formula, symmetry, theory, E_form [eV per atom]
InGaN2, P-4m2, r2SCAN, -0.32